DFT results

oxygen on Ru(0001), after 3 L of O2 at 350 K by BEEF-vdW (VASP) → E_ad of the most recently adsorbed O atoms -2.12 eV, mean ΔE_ads per adsorbed O atom -2.44 eV